Computed values

* LaY2Lu3O9 (Cm), neutral La interstitial, 30-atom cell, from the pure elements: optB88-vdW (remark: doubtful: it includes the strain energy of another functional's geometry) defect formation enthalpy ΔH_f 7.1 eV
* intermetallic Sc5Ru (No. 2): r2SCAN meta-GGA cell length a 3.312 angstrom, b-axis length 5.848 angstrom, lattice constant c 7.711 angstrom, density ρ 4.068 g/cc, average nearest-neighbor distance 2.811 angstrom, average distance from Ru to its 8 nearest neighbors 2.758 angstrom
* intermetallic Rh2ZnSn4 (No. 166): optPBE-vdW density of electronic states g(E) within roughly 0.4 eV on either side of the Fermi level 0.455 states/eV per atom
* intermetallic Hf2PdCu (No. 123), scandium incorporated on the hafnium sublattice, substitution level 1/16: r2SCAN meta-GGA substitution energy E_sub -0.4 eV
* Ga2AlAsSb2 (No. 3), tin incorporated on the antimony sublattice (site 3 of 3), substitution level 1/8: DFT (PBEsol) (remark: doubtful) cell spin magnetic moment 0.196 μB, maximum local spin moment 0.031 μB
* niobium molybdenum chromium carbide (NbMoCr2C2) (No. 99), (110) face, 8.6 Å thick: r2SCAN meta-GGA density of electronic states g(E) within roughly 0.2 eV on either side of the Fermi level 0.672 states/eV per atom
* Au3O4 (P21/c), (001) surface, 8.1 Å film: r²SCAN+rVV10 work function 7.0 eV
* intermetallic Co3Sn4 (No. 166): DFT (PBEsol) c33 172.4 GPa, c44 89.28 GPa, ν_H 0.305, longitudinal wave velocity of the polycrystalline aggregate 4.738 km/s, polycrystalline shear wave velocity 2.509 km/s, Debye temperature from elastic constants 321.0 K
* barium thallium antimonide (BaTlSb) (No. 186), (10-10) face, 12.6 Å thick: HSE06 hybrid DFT calculated lowest direct bandgap 0.798 eV
* ordered InSe0.75S0.25 (No. 10), two-dimensional (2D) nanosheet, N = 2 layers: HSE12s ionisation energy 6.3 eV
* strontium tin telluride (SrSn2Te3) (No. 12), phosphorus incorporated on the tellurium sublattice (site 1 of 2), substitution level 1/15: PET-MAD-S 1.6 (machine-learned potential) substitution energy E_sub 1.2 eV
* intermetallic ErCoIn5 (No. 123), copper incorporated on the cobalt sublattice, substitution level 1/4: DFT (PBEsol) (remark: doubtful) density of electronic states g(E) within roughly 0.4 eV on either side of the Fermi level 1.125 states/eV per atom, electron spin polarization in an energy window around E_F 4.54 %, cell spin magnetic moment 0.201 μB, maximum local spin moment 2.445 μB
* SrInBi2 (P4/mmm), neutral Sr interstitial, 32-atom cell: WC density of electronic states g(E) within roughly 0.4 eV on either side of the Fermi level 0.445 states/eV per atom
* Sn2HfSiO6 (No. 146), neutral hafnium-on-silicon antisite, 40-site supercell: GW (G0W0 from HSE06) calculated largest eigenvalue gap in the neighborhood of the Fermi level 3.726 eV, calculated energy separation between the highest filled and lowest empty states 3.726 eV
* LaPd7 (Fm-3m), Y substituting for La, 1 in 4: DFT (PBEsol) density of electronic states g(E) within roughly 0.4 eV on either side of the Fermi level 1.074 states/eV per atom
* intermetallic Ba2Ga3Sn (No. 25): r²SCAN+SOC density of electronic states g(E) within roughly 0.4 eV on either side of the Fermi level 0.419 states/eV per atom
* Hf3S4Se2 (No. 157), two-dimensional (2D) nanosheet, N = 3 layers: vdW-DF3-opt2 (remark: doubtful) electron affinity χ 5.2 eV
* ThAsS (No. 129): DFT (PBEsol) calculated E_g 0.0 eV
* ordered MoS1.4Se0.2Te0.4 (No. 8): HSE06+D3(BJ) average electron effective mass 0.65 m0
* Zr8Al2C3N3 (No. 164), phosphorus incorporated on the carbon sublattice (site 1 of 2), substitution level 1/9: HSE06 hybrid DFT density of electronic states g(E) within roughly 0.4 eV on either side of the Fermi level 0.252 states/eV per atom
* Hg2SeS (Cm): DFT (PBEsol) polycrystalline shear wave velocity 1.357 km/s, Debye temperature from elastic constants 151.9 K
* hafnium tungsten molybdenum nitride (HfW3Mo4N8) (No. 6): DFT (PBEsol) density of electronic states g(E) within roughly 0.4 eV on either side of the Fermi level 0.390 states/eV per atom
* Sc6Te2Se (C2/m), (010) surface, 7.6 Å film: HSE06 hybrid DFT (remark: doubtful: it includes the strain energy of another functional's geometry) surface energy 1.1 J m-2
* intermetallic MgLaPdAg (No. 160): HSE06 hybrid DFT calculated E_g 0.0 eV